Q: What does HSE06+D3(BJ) give for an S vacancy with added Cl near the interface of amorphous HfO2 on monolayer WS2 (1.5 Å inside the WS2 monolayer, measured from interface 1) (remark: one site in one model; shallow levels aren't counted; includes a wider rearrangement of the stack; its depth differs with its charge)?
A: The stable charge with the Fermi level at the VBM of monolayer WS2 is 1 e and the stable charge with the Fermi level at the CBM of monolayer WS2 is -3 e.